First-principles data

* Sc2ZnHfO6 (R3): r2SCAN density 6.124 g/cm³, mean distance to the nearest neighbour 2.035 Å, lattice constant a 5.318 Å, lattice constant c 14.27 Å, mean distance from the Hf site to its 6 nearest neighbours 2.094 Å